First-principles data

1. (001)-oriented monoclinic SnGeO4 surface in C2/m, 14.8 Å thick film: HSE12 E_vac − E_VBM 9.85 eV
2. cubic Cu4I3Cl in P-43m, Vac_{I}^{0}, supercell size: 32 atoms, reference: pure elements: LDA (remark: doubtful: it includes the strain energy of another functional's geometry) ΔEf 2.78 eV
3. L10 NiPt in P4/mmm, Ag_{Ni}, 25% Ag substitution: TPSS density of states within about 0.4 eV of the Fermi energy 1.248 states/eV per atom, spin polarization P close to the Fermi level -37.51 %, net magnetic moment of the simulation cell (spin only) 3.381 μ_B, largest local magnetic moment (spin contribution) 0.796 μ_B
4. 1T-tantalum(IV) sulfide: optB88-vdW density of states within about 0.4 eV of the Fermi energy 0.473 states/eV per atom
5. tetragonal ZnV2O4, Pb_{V}, substitution level 1/8: PBEsol (remark: doubtful: the cells may be in different spin or electronic states, so their differences needn't come from the stated change) net magnetic moment of the simulation cell (spin only) 3.656 μ_B
6. (010)-oriented monoclinic Cs2HfCl4Br2 surface in C2/m, 14.7 Å thick film: HSE06 calculated band gap 4.94 eV
7. orthorhombic ScTaO4 (scandium tantalate) in Pnc2: DD-RSH-CAM median optical excitation energy 10.44 eV
8. monoclinic NaTl3Cu4Te2O12 in C2/m, Ag_{Cu}, substitution level 1/8: r²SCAN (remark: not the ground state) largest local magnetic moment (spin contribution) 0.658 μ_B